Simulation summary

- C14 Laves phase YRe2: PBE lattice constant a 5.419 Å, lattice constant c 8.829 Å, density 13.65 g/cm³, mean distance to the nearest neighbour 2.826 Å, shortest distance between two atoms 2.640 Å; vs experiment: a = 5.396, c = 8.819 Å (MgZn2 type (C14))
- In2AlAs2Sb [Imm2]: PBE lattice constant a 4.360 Å, lattice constant b 4.396 Å, lattice constant c 18.58 Å